{"compound": "Sr3Al4Si2", "space_group": "#12", "method": "r²SCAN", "volume [Å³/atom]": 26}
{"compound": "SrSc2Te4", "space_group": "#62", "method": "r2SCAN with spin–orbit coupling", "spin-orbit-induced spin splitting in the valence band [meV]": 0.00, "valence-band spin-splitting coefficient α [eV Å]": 0.00, "spin-splitting energy ΔE (CB) [meV]": 0.00, "conduction-band spin-splitting coefficient α [eV Å]": 0.00}
{"compound": "SmMnSi", "space_group": "#129", "method": "r²SCAN", "shear modulus [GPa]": 59.7, "Young's modulus [GPa]": 144, "Poisson ratio (ν)": 0.20, "ρ [g/cm^3]": 6.38, "B [GPa]": 81.2, "A^U": 0.12}
{"compound": "Ca2IClF2", "space_group": "#99", "method": "r2SCAN+rVV10", "hole effective mass in the ab plane [m_e]": 0.55}
{"compound": "CdGa2Br6", "space_group": "#15", "method": "r2SCAN+rVV10", "mean Bader basin volume V_Bader of Cd [Å3]": 17.8, "mean Bader basin volume V_Bader of Ga [Å3]": 16.4, "mean Bader basin volume V_Bader of Br [Å3]": 36.9}
{"compound": "CaNiRh2Ga4", "space_group": "#166", "method": "r²SCAN", "mean net atomic charge of Ca from Bader analysis [e]": 1.39, "mean net atomic charge of Ni from Bader analysis [e]": -0.17, "mean net atomic charge of Rh from Bader analysis [e]": -0.99, "mean net atomic charge of Ga from Bader analysis [e]": 0.19}
{"compound": "K2EuNb6F18", "space_group": "R-3", "method": "r²SCAN", "calculated minimum vertical gap between the valence and conduction bands [eV]": 0.10}
{"compound": "LiTlPuCl6", "space_group": "#163", "method": "r2SCAN+rVV10", "me* (∥ ab) [m_e]": 20, "conduction-band effective mass along c [m_e]": 26}
{"compound": "Sc6PdP2S3", "space_group": "#12", "method": "r²SCAN", "unscreened free-electron (Drude) plasma energy [eV]": 2.72, "minimum unscreened plasma energy over polarizations [eV]": 2.12, "lowest plasmon energy [eV]": 17.63, "αs (opaque sample) [%]": 53, "light transmittance τv of a 10 nm layer [%]": 51, "spectral width of the indefinite-permittivity range [eV]": 0.00}
{"compound": "La2In", "space_group": "Pnma", "method": "r²SCAN", "5d-projected local density of states at the Fermi level per eV per lanthanum atom": 1.10, "4f-projected local density of states at the Fermi level per eV per lanthanum atom": 0.10, "5s-projected local density of states at the Fermi level per eV per indium atom": 0.022, "5p-projected local density of states at the Fermi level per eV per indium atom": 0.35}
{"compound": "Y12Ni6Pt", "space_group": "#204", "method": "r²SCAN", "principal component of the electric field gradient at the platinum site [×10²¹ V/m²]": 0.00}
{"compound": "Ra2MgUO6", "space_group": "#225", "method": "r²SCAN", "density of states effective mass for electrons [m_e]": 33, "effective density of states at the conduction band edge at 300 K [cm⁻³]": 4.7e+21, "energy offset of the second conduction band from the first [eV]": 0.80, "hole effective mass mh* [m_e]": 3.3, "hole DOS mass mdh [m_e]": 13, "Nv at 300 K [cm⁻³]": 1.2e+21}
{"compound": "Ni3(PO4)2", "space_group": "#2", "method": "r2SCAN+U", "formation energy [eV/atom]": -1.9}
{"compound": "InTa5S8", "space_group": "C2/m", "method": "r²SCAN", "mean Bader basin volume V_Bader of In [Å3]": 26.2, "mean Bader basin volume V_Bader of Ta [Å3]": 13.0, "mean Bader basin volume V_Bader of S [Å3]": 21.7}
{"compound": "Cu2ZnGeTe3S", "space_group": "Cm", "method": "r2SCAN+rVV10", "Cu 3d electron count per atom (filled states)": 9.8, "occupied Cu 3d band center relative to the Fermi level [eV]": -2.54, "Zn 3d electron count per atom (filled states)": 10, "occupied Zn 3d band center relative to the Fermi level [eV]": -7.70, "Ge 4s electron count per atom (filled states)": 1.4, "occupied Ge 4s band center relative to the Fermi level [eV]": -9.94}
{"compound": "YAu4Ga", "space_group": "#10", "method": "r²SCAN", "mean net atomic charge of Y from Bader analysis [e]": 1.83, "mean net atomic charge of Au from Bader analysis [e]": -0.63, "mean net atomic charge of Ga from Bader analysis [e]": 0.71}